Calculated properties

| Formula | Space group | Theory | Remark | Result |
|---|---|---|---|---|
| BaPdNiSi | R3m | PBEsol | - | electronic density of states near the Fermi level (within about 0.2 eV) 0.651 states/eV per atom; average Fermi velocity 5.004 10⁵ m/s; Voigt–Reuss–Hill shear modulus 24.15 GPa; VRH Young's modulus 65.18 GPa; elastic stiffness c11 127.7 GPa; elastic stiffness c12 60.13 GPa |
| Zn2Si2SbAs3 | C2 | r2SCAN | doubtful | εs 13.6 |
| NiZrO3 | R-3 | r2SCAN | - | computed VBM–CBM gap 2.67 eV |
| Al5P3AsSb | R3m | MACE-MPA-0 (machine-learned potential) | - | mean atomic volume 22.7 A^3/atom |